Relaxed structures from a DFT study of As on N's site at the perfect screw dislocation in BN (F-43m)

They can include metastable forms and reference structures, such as a clean host or a free molecule. Learned potentials proposed many of the starting structures, and made any amorphous part.

The defect in the dipole's cell (AsB288N287, charge -2), relaxed in r2SCAN:
576
Lattice="13.5706 -12.5353 1.2763 13.1723 12.5353 -1.2763 0 0 10.2107" pbc="T T T"
N 7.887 5.987 -0.608
B 9.381 6.493 -0.48
N 9.386 8.026 -0.459
N 10.881 3.881 -0.353
N 16.783 6.031 -0.356
B 18.263 6.562 -0.432
N 15.315 3.927 -0.275
B 12.358 4.414 -0.311
B 16.788 4.464 -0.328
N 12.353 5.974 -0.334
B 13.825 6.514 -0.31
N 13.82 8.077 -0.284
B 10.861 8.56 -0.341
B 15.286 8.619 -0.277
N 10.869 10.099 -0.259
N 13.869 1.819 -0.16
B 15.33 2.359 -0.194
N 15.27 10.187 -0.198
B 12.309 10.663 -0.171
B 9.504 0.198 0.009
B 13.911 0.25 -0.023
B 25.092 0.204 0.016
B 2.743 0.286 0.023
N 8.149 -0.379 0.245
B 7.047 0.394 0.243
N 2.715 1.853 0.167
B 4.16 2.402 0.249
N 11.041 -2.396 0.251
B 21.848 2.429 0.322
N 4.161 3.954 0.338
N 19.912 -2.379 0.426
N 9.57 -4.472 0.457
B 19.936 -3.913 0.494
B 8.081 -1.852 0.482
N 7.13 1.869 0.504
N 21.98 3.969 0.498
B 5.637 4.48 0.454
B 7.131 6.537 0.598
B 21.416 -1.908 0.743
B 6.571 -3.888 0.768
N 6.569 -2.325 0.817
N 20.419 1.903 0.766
B 8.65 2.334 0.791
N 8.642 3.891 0.763
B 19.004 4.488 0.821
N 10.129 5.96 0.845
N 19.006 6.047 0.799
N 5.086 -4.409 0.867
N 17.526 3.955 0.935
B 10.133 4.408 0.865
B 11.609 6.491 0.921
B 16.043 6.542 0.942
N 21.477 -0.519 0.979
B 17.532 2.384 1.024
N 13.104 3.9 0.997
B 14.576 4.438 0.992
N 14.569 6.003 0.966
N 11.61 8.041 0.951
N 16.035 8.109 0.966
B 13.073 8.589 1.005
B 3.551 -1.804 1.084
N 11.659 1.795 1.077
N 16.067 1.846 1.103
B 13.121 2.334 1.077
N 13.064 10.151 1.085
B 14.512 10.701 1.122
N 25.865 -0.304 1.242
B 22.844 -0.085 1.216
B 16.102 0.274 1.244
N 10.286 -0.316 1.341
N 14.653 -0.267 1.29
N 18.975 -0.262 1.252
N 3.5 -0.232 1.253
B 11.714 0.224 1.263
B 0.551 0.25 1.293
B 4.921 0.329 1.332
B 14.699 -1.832 1.424
B 20.387 0.315 1.44
N 11.912 -10.736 1.459
B 13.345 -10.199 1.462
B 13.261 -3.934 1.547
N 13.243 -2.373 1.465
N 17.66 -2.347 1.531
B 10.295 -1.874 1.525
B 19.126 -1.796 1.534
N 4.908 1.883 1.523
N 13.312 -8.622 1.556
B 14.771 -8.087 1.56
N 14.763 -6.525 1.585
B 11.796 -6.026 1.636
B 16.234 -5.989 1.606
N 11.791 -4.467 1.605
N 16.221 -4.434 1.581
B 17.698 -3.9 1.618
B 10.321 -8.112 1.697
N 10.317 -6.546 1.714
N 8.833 -2.41 1.703
As 22.735 1.715 1.694
B 6.366 2.416 1.705
N 19.21 -6.511 1.751
B 8.824 -3.941 1.777
N 6.389 3.948 1.78
N 20.702 -4.457 1.863
B 7.886 4.442 1.949
B 21.234 4.468 1.901
N 7.888 5.989 1.946
B 7.322 -5.982 1.955
N 7.325 -4.426 1.962
B 22.211 -3.966 2.057
N 22.234 -2.476 2.131
B 19.746 2.431 2.125
N 19.742 3.988 2.056
B 9.383 6.493 2.077
B 18.264 6.563 2.124
N 9.39 8.025 2.104
B 4.337 -3.892 2.201
B 5.785 -1.787 2.25
N 9.427 1.779 2.227
N 10.881 3.881 2.2
B 12.359 4.414 2.243
B 16.791 4.465 2.224
N 12.354 5.973 2.22
N 16.785 6.032 2.197
B 13.826 6.514 2.244
B 10.865 8.555 2.224
N 4.318 -2.32 2.282
B 23.692 -1.934 2.321
N 18.267 1.875 2.297
B 10.897 2.315 2.279
N 15.317 3.928 2.278
N 13.821 8.077 2.27
B 15.287 8.619 2.276
N 10.877 10.09 2.319
N 13.87 1.819 2.394
B 15.332 2.359 2.359
N 15.271 10.187 2.355
B 12.312 10.661 2.392
N 23.722 -0.426 2.501
N 1.307 -0.265 2.531
N 5.696 -0.199 2.533
B 13.911 0.251 2.531
B 18.279 0.283 2.485
N 12.467 -0.291 2.58
N 16.827 -0.242 2.564
B 9.505 0.198 2.561
B 25.099 0.187 2.568
B 2.742 0.286 2.578
N 14.093 -10.713 2.71
B 15.534 -10.167 2.744
N 15.448 -2.352 2.743
B 12.497 -1.855 2.719
B 16.908 -1.808 2.73
N 2.715 1.854 2.722
B 11.288 -10.155 2.828
N 15.521 -8.601 2.826
N 14.009 -4.446 2.835
B 15.477 -3.911 2.824
N 11.042 -2.395 2.805
N 8.15 -0.379 2.798
B 7.047 0.394 2.795
B 4.16 2.403 2.803
N 11.119 -8.596 2.915
B 12.567 -8.084 2.872
B 16.985 -8.06 2.878
N 12.555 -6.529 2.891
N 16.983 -6.505 2.906
B 14.02 -6.004 2.863
B 11.047 -3.949 2.893
N 4.162 3.957 2.891
B 9.568 -6.021 3.039
B 18.465 -5.972 2.978
N 9.571 -4.471 3.011
N 18.457 -4.419 2.953
B 19.951 -3.88 3.045
N 19.942 -2.33 2.979
B 8.081 -1.851 3.035
B 5.639 4.483 3.006
N 7.13 1.869 3.057
N 21.985 3.976 3.131
B 7.135 6.544 3.148
N 8.075 -6.51 3.169
B 20.445 0.441 3.166
B 6.572 -3.888 3.322
B 21.476 -1.817 3.31
B 8.65 2.335 3.343
B 21.886 2.426 3.252
N 8.643 3.892 3.315
N 5.086 -4.408 3.42
N 6.57 -2.324 3.369
N 20.447 1.974 3.412
B 10.134 4.407 3.418
B 19.007 4.489 3.381
N 10.13 5.959 3.4
N 19.007 6.049 3.358
N 17.528 3.956 3.489
B 14.577 4.438 3.545
N 14.57 6.003 3.519
B 11.61 6.489 3.477
B 16.043 6.542 3.495
N 11.612 8.038 3.509
N 16.036 8.108 3.519
B 3.552 -1.805 3.637
N 21.548 -0.385 3.619
N 11.659 1.795 3.63
B 13.121 2.334 3.63
B 17.539 2.387 3.569
N 13.104 3.899 3.55
B 13.075 8.587 3.56
N 13.068 10.15 3.642
N 16.072 1.848 3.657
B 14.515 10.7 3.677
N 14.656 -0.265 3.849
N 25.865 -0.305 3.809
N 3.5 -0.232 3.807
N 19.037 -0.205 3.797
B 11.715 0.224 3.816
B 16.104 0.277 3.797
N 10.286 -0.316 3.894
B 0.551 0.248 3.853
B 22.838 0.166 3.889
B 4.921 0.329 3.885
N 13.245 -2.372 4.019
B 14.703 -1.83 3.979
N 11.932 -10.74 4.062
B 13.35 -10.201 4.053
N 13.314 -8.62 4.117
B 14.773 -8.085 4.116
N 14.766 -6.521 4.14
N 16.229 -4.425 4.134
B 13.262 -3.932 4.101
N 17.681 -2.326 4.081
B 10.295 -1.874 4.078
B 19.153 -1.745 4.068
N 4.909 1.884 4.076
B 11.799 -6.023 4.19
B 16.239 -5.984 4.16
N 11.793 -4.465 4.159
B 17.71 -3.885 4.168
B 10.321 -8.102 4.265
N 10.32 -6.542 4.271
N 19.214 -6.505 4.304
B 8.825 -3.94 4.331
N 8.833 -2.409 4.256
N 22.77 1.819 4.285
B 6.366 2.417 4.258
N 6.389 3.949 4.332
N 20.709 -4.443 4.415
B 7.323 -5.98 4.514
N 7.325 -4.424 4.517
B 7.887 4.443 4.501
B 21.241 4.483 4.462
N 7.889 5.992 4.497
B 22.211 -3.948 4.601
N 19.742 3.982 4.627
B 9.382 6.498 4.626
N 22.231 -2.429 4.679
B 19.734 2.416 4.683
B 18.264 6.563 4.678
N 9.387 8.039 4.651
B 4.337 -3.892 4.755
N 4.319 -2.32 4.835
B 5.786 -1.787 4.802
N 9.427 1.779 4.779
B 10.897 2.314 4.832
N 10.882 3.88 4.752
N 15.317 3.928 4.831
B 12.359 4.413 4.795
B 16.791 4.465 4.777
N 12.355 5.972 4.773
N 16.785 6.031 4.75
B 13.827 6.513 4.797
N 13.823 8.076 4.823
B 10.862 8.568 4.768
B 15.288 8.618 4.829
B 23.68 -1.896 4.859
N 13.871 1.82 4.947
N 18.267 1.882 4.859
B 15.333 2.36 4.911
N 10.864 10.12 4.857
N 15.272 10.186 4.908
B 12.31 10.67 4.939
B 18.311 0.318 5.004
N 1.31 -0.266 5.087
N 12.469 -0.29 5.134
N 23.684 -0.33 5.062
N 5.696 -0.199 5.085
N 16.859 -0.236 5.117
B 9.505 0.198 5.114
B 25.094 0.217 5.124
B 2.744 0.285 5.131
B 13.913 0.251 5.085
N 14.101 -10.712 5.278
B 15.539 -10.166 5.304
N 15.458 -2.348 5.296
B 12.499 -1.855 5.273
B 16.925 -1.801 5.281
B 7.047 0.394 5.348
N 2.717 1.854 5.277
B 11.081 -10.209 5.419
N 15.523 -8.6 5.382
B 12.552 -8.111 5.423
B 16.987 -8.059 5.432
N 12.545 -6.544 5.444
B 14.018 -6.01 5.415
N 14.009 -4.448 5.387
B 11.047 -3.949 5.447
B 15.482 -3.909 5.376
N 11.043 -2.394 5.358
N 8.15 -0.379 5.351
B 4.162 2.403 5.357
N 4.162 3.956 5.444
N 11.078 -8.636 5.474
N 16.985 -6.503 5.459
B 18.467 -5.971 5.53
N 18.462 -4.416 5.506
B 9.567 -6.017 5.595
N 9.571 -4.47 5.565
B 19.955 -3.885 5.6
N 19.958 -2.338 5.554
B 8.081 -1.851 5.588
N 7.13 1.869 5.609
B 22.023 2.332 5.625
N 22.002 3.92 5.648
B 5.639 4.482 5.559
N 8.071 -6.501 5.734
B 7.135 6.539 5.702
B 6.572 -3.887 5.876
N 6.57 -2.324 5.923
B 21.46 -1.852 5.876
N 20.495 1.875 5.899
B 8.65 2.334 5.895
N 8.643 3.892 5.867
B 19.007 4.485 5.93
N 10.129 5.96 5.948
N 19.005 6.046 5.913
N 5.086 -4.408 5.974
N 17.526 3.955 6.044
B 10.133 4.408 5.969
B 11.609 6.491 6.025
B 16.042 6.542 6.048
N 21.528 -0.383 6.132
B 20.42 0.391 6.109
B 17.533 2.388 6.125
N 13.104 3.899 6.103
B 14.576 4.438 6.097
N 14.569 6.003 6.072
N 11.61 8.044 6.053
N 16.036 8.108 6.072
B 13.074 8.59 6.109
B 3.553 -1.805 6.19
N 11.659 1.795 6.183
N 16.072 1.848 6.21
B 13.121 2.334 6.183
N 13.065 10.153 6.19
B 14.514 10.701 6.227
B 16.116 0.279 6.348
N 10.286 -0.316 6.447
N 14.664 -0.265 6.4
N 25.859 -0.296 6.357
N 3.501 -0.232 6.36
N 19.07 -0.212 6.379
B 11.715 0.224 6.369
B 22.876 0.186 6.387
B 0.548 0.251 6.403
B 4.922 0.328 6.438
B 14.707 -1.83 6.53
N 11.868 -10.736 6.597
B 13.321 -10.197 6.588
N 13.247 -2.373 6.571
N 17.689 -2.328 6.638
B 10.295 -1.874 6.631
N 4.91 1.883 6.629
N 13.304 -8.627 6.666
B 14.77 -8.088 6.667
N 14.763 -6.525 6.692
B 11.795 -6.03 6.742
B 16.238 -5.986 6.712
N 11.792 -4.469 6.711
N 16.23 -4.427 6.686
B 13.263 -3.935 6.653
B 17.711 -3.89 6.722
B 19.167 -1.787 6.659
N 22.797 1.786 6.742
B 10.317 -8.115 6.811
N 10.317 -6.551 6.823
N 8.833 -2.409 6.809
B 6.367 2.415 6.81
N 19.214 -6.507 6.856
B 8.824 -3.94 6.885
N 6.389 3.947 6.884
N 20.708 -4.45 6.969
B 21.249 4.449 6.992
N 7.888 5.987 7.049
B 7.323 -5.98 7.066
N 7.324 -4.423 7.072
B 7.887 4.44 7.053
B 22.207 -3.953 7.154
N 22.219 -2.427 7.225
B 19.741 2.402 7.229
N 19.752 3.956 7.162
B 9.381 6.492 7.175
B 18.262 6.563 7.228
N 9.386 8.029 7.196
B 4.337 -3.892 7.308
N 9.427 1.779 7.332
N 10.881 3.881 7.304
B 12.358 4.414 7.347
B 16.787 4.465 7.329
N 12.353 5.974 7.323
N 16.782 6.031 7.302
B 13.826 6.514 7.348
B 10.861 8.562 7.314
N 4.319 -2.32 7.387
B 23.675 -1.891 7.406
B 5.785 -1.786 7.355
N 18.272 1.874 7.406
B 10.897 2.315 7.384
N 15.314 3.928 7.383
N 13.821 8.077 7.374
B 15.287 8.619 7.381
N 10.863 10.108 7.396
N 13.868 1.819 7.498
B 15.328 2.359 7.463
N 15.271 10.187 7.459
B 12.309 10.667 7.487
N 1.308 -0.265 7.636
N 23.669 -0.331 7.596
N 5.696 -0.199 7.638
B 13.914 0.25 7.636
B 18.304 0.313 7.592
N 12.469 -0.291 7.685
N 16.864 -0.24 7.67
B 9.504 0.198 7.667
B 25.089 0.217 7.675
B 2.743 0.285 7.682
N 14.081 -10.712 7.819
N 15.458 -2.349 7.848
B 12.498 -1.856 7.824
B 16.925 -1.808 7.839
N 2.715 1.853 7.824
B 11.09 -10.221 7.95
B 15.531 -10.167 7.851
N 15.518 -8.603 7.932
N 14.008 -4.451 7.939
B 15.48 -3.912 7.929
N 11.042 -2.396 7.91
N 8.15 -0.379 7.903
B 7.047 0.394 7.9
B 4.161 2.402 7.906
N 11.076 -8.643 8.023
B 12.547 -8.114 7.975
B 16.985 -8.062 7.984
N 12.542 -6.548 7.996
N 16.982 -6.506 8.011
B 14.015 -6.013 7.968
B 11.046 -3.952 7.999
N 4.161 3.953 7.995
B 9.566 -6.026 8.145
B 18.464 -5.977 8.083
N 9.57 -4.474 8.117
N 18.458 -4.423 8.06
N 19.946 -2.346 8.106
B 8.081 -1.851 8.141
B 22.021 2.323 8.125
B 5.638 4.479 8.111
B 19.951 -3.9 8.156
N 7.13 1.869 8.162
N 22.005 3.909 8.178
N 8.075 -6.521 8.273
B 7.132 6.531 8.254
B 6.571 -3.886 8.427
B 21.459 -1.867 8.443
N 20.493 1.861 8.433
B 8.65 2.334 8.448
N 8.642 3.891 8.42
N 5.085 -4.407 8.526
N 6.569 -2.323 8.475
B 10.133 4.408 8.522
B 19.002 4.48 8.478
N 10.128 5.96 8.501
N 19.004 6.043 8.456
N 17.522 3.953 8.592
N 14.568 6.003 8.624
B 11.608 6.491 8.577
B 16.042 6.542 8.6
N 11.609 8.042 8.604
N 16.035 8.109 8.624
B 3.552 -1.805 8.742
N 21.521 -0.396 8.691
B 20.417 0.383 8.72
N 11.658 1.795 8.735
B 13.12 2.334 8.735
B 17.524 2.385 8.68
N 13.103 3.9 8.655
B 14.575 4.438 8.65
B 13.073 8.589 8.661
N 13.065 10.152 8.739
N 16.065 1.846 8.757
B 14.513 10.701 8.779
N 14.659 -0.267 8.948
N 25.857 -0.3 8.904
N 3.501 -0.232 8.911
N 19.064 -0.218 8.941
B 11.714 0.224 8.92
B 22.866 0.176 8.932
B 16.109 0.275 8.904
N 10.286 -0.317 8.999
B 0.55 0.25 8.951
B 4.922 0.328 8.99
N 11.868 -10.74 9.14
B 13.32 -10.199 9.135
N 13.244 -2.374 9.122
B 14.703 -1.833 9.082
N 13.301 -8.629 9.217
B 14.767 -8.09 9.219
N 14.761 -6.527 9.244
N 16.225 -4.431 9.238
B 13.26 -3.936 9.205
N 17.679 -2.334 9.191
B 10.295 -1.875 9.183
B 19.161 -1.804 9.226
N 22.8 1.778 9.226
N 4.908 1.883 9.181
B 11.793 -6.032 9.295
B 16.235 -5.99 9.264
N 11.791 -4.471 9.263
B 17.705 -3.898 9.276
B 10.317 -8.121 9.358
N 10.315 -6.554 9.374
N 19.21 -6.513 9.408
B 8.823 -3.941 9.435
N 8.833 -2.41 9.361
B 6.366 2.415 9.363
N 6.388 3.946 9.437
N 20.701 -4.464 9.519
B 21.229 4.482 9.533
B 7.32 -5.98 9.609
N 7.323 -4.424 9.618
B 7.886 4.44 9.607
B 22.206 -3.972 9.701
N 19.736 3.969 9.704
N 22.213 -2.466 9.76
B 19.696 2.4 9.797
B 4.336 -3.892 9.859
N 4.318 -2.32 9.94
B 23.677 -1.922 9.943
B 5.785 -1.787 9.907
N 9.427 1.779 9.885
N 18.244 1.87 9.949
B 10.897 2.315 9.937
N 23.676 -0.387 10.12
N 1.308 -0.265 10.186
N 12.467 -0.291 10.236
N 5.696 -0.199 10.191
N 16.842 -0.244 10.216
B 18.301 0.285 10.164
N 14.093 -10.713 10.361
B 15.536 -10.168 10.398
N 15.449 -2.353 10.399
B 12.497 -1.856 10.376
B 16.91 -1.812 10.39
B 11.091 -10.221 10.493
N 15.52 -8.603 10.482
B 12.548 -8.114 10.528
B 16.984 -8.063 10.535
N 12.541 -6.547 10.548
B 14.014 -6.013 10.52
N 14.005 -4.452 10.492
B 15.475 -3.915 10.482
N 11.074 -8.644 10.574
N 16.979 -6.51 10.563
B 18.459 -5.982 10.636
N 18.448 -4.435 10.612
B 11.046 -3.951 10.551
B 9.566 -6.022 10.694
N 8.069 -6.504 10.814
